Simulation summary

Q: What does a switching path (energies and Berry phases in r2SCAN+U) give for triclinic ordered W0.125Mo0.875O3 (P1, triclinic)?
A: The ideal switching field is 252.4 MV/cm.

Task: estimate the a switching path (energies and Berry phases in r2SCAN) result for MoSb2O6 (Aea2).
Answer: ideal switching field 12.9 MV/cm

Q: What does a switching path (energies and Berry phases in r2SCAN) give for triclinic Li6Mg2Ta5Sb5O30 (P1, triclinic)?
A: The ideal switching field is 20.1 MV/cm.

Q: What does a symmetry test for polarity (on r2SCAN+rVV10's structure) give for rhombohedral Rb6SnI8 (R-3, rhombohedral)?
A: The ideal switching field is 0 MV/cm.

Task: estimate the a switching path (energies and Berry phases in r2SCAN+U) result for rhombohedral BiFeO3.
Answer: ideal switching field 11.6 MV/cm

Task: estimate the a symmetry test for polarity (on r2SCAN+U's structure) result for beta′-MoO3 (P21/c, monoclinic).
Answer: ideal switching field 0 MV/cm

Task: estimate the a switching path (energies and Berry phases in r2SCAN+U) result for monoclinic Bi2FeInO6 (Pc, monoclinic).
Answer: ideal switching field 31.2 MV/cm

Task: estimate the a switching path (energies and Berry phases in r2SCAN+U) result for rhombohedral LaBiFe2O6 (R3, rhombohedral).
Answer: ideal switching field 7.5 MV/cm

Task: estimate the a switching path (energies and Berry phases in r2SCAN) result for trigonal Sr3Pb2Ti6SnO18 (P3m1, trigonal).
Answer: ideal switching field 4.4 MV/cm

Q: What does a symmetry test for polarity (on r2SCAN+rVV10's structure) give for trigonal InSbSi2Se6 (P-31c, trigonal)?
A: The ideal switching field is 0 MV/cm.

Q: What does a switching path (energies and Berry phases in r2SCAN+rVV10) give for orthorhombic RbGeI3 (Pna21, orthorhombic)?
A: The ideal switching field is 7.7 MV/cm.

Q: What does a switching path (energies and Berry phases in r2SCAN) give for CoTiO3 (R3c)?
A: The ideal switching field is 21.2 MV/cm.